Simulation summary

Formula & Symmetry & Case & Theory & Remark & Result \\
\hline
NiAu$_2$Zn$_3$ & P4/mmm, tetragonal & - & DFT-HSE06 & - & D(E) averaged from about 0.2 eV below to about 0.2 eV above E$_F$ 0.250 states/eV per atom \\
Y4CuIn & P21/m & (110) surface, 8.3 Å film & HISS & - & calculated band-gap energy 0.00 eV \\
Ag$_3$Te(1 0 0) & I4/mmm, tetragonal & 4.3 Å film & DFT-HSE06 & - & calculated band-gap energy 0.70 eV \\
KNaTaNbS6 & P1 & - & DFT-PBEsol & - & Voigt–Reuss–Hill shear modulus 14.74 GPa; Hill Young's modulus E$_H$ 38.79 GPa; largest normal-mode wavenumber at the simulation cell's Brillouin-zone center 450.9 cm⁻¹; mixing energy relative to KNaNb$_2$S$_6$ and KNaTa$_2$S$_6$ in the Cm structure 0.373 meV atom⁻¹; longitudinal sound velocity v$_l$ (polycrystalline) 3.718 km/s \\
MnCoPt$_2$Ni$_2$ & P2/m, monoclinic & - & DFT-PBEsol & - & mean atomic volume 12.4 Å^3/atom \\
orthorhombic SrHfO$_3$ & Pnma, orthorhombic & Mg dopant on a Hf site (Mg$_\text{Hf}$), 1 in 8 & MS0 & - & net spin magnetisation per cell 2 Bohr magnetons; largest on-site spin moment 0.404 Bohr magnetons \\
Pt$_2$BiSb & P$\bar{6}$m2, hexagonal & neutral interstitial O atom (O$_\text{i}$), 32-atom cell, from the pure elements & MS-PBEl & doubtful: it includes the strain energy of another functional's geometry & defect formation enthalpy ΔH$_f$ 0.27 eV \\
Hf$_4$SnC$_2$Bi & P$\bar{6}$m2, hexagonal & Ga dopant on a Sn site (Ga$_\text{Sn}$), 1 in 4 & PET-OMat-S (machine-learned potential) & - & energy of substitution 0.05 eV \\